DFT results

H/Si(100)-(2×1) (two H per dimer, one on each atom), one impact of a neutral 25 eV He atom, polar angle 0°, aim 0.1 Å from highest Si, trajectory clearing H at 1.4 Å above the top by 0.58 Å and Si at the top by 0.10 Å, T$_{slab}$ = 0 K, at F$_{max}$ on the projectile / RPBE on r²SCAN geometries (remark: not checked against measurements; one trajectory, not a mean) / potential energy with respect to the substrate at rest and the projectile at infinite separation: 12.86 eV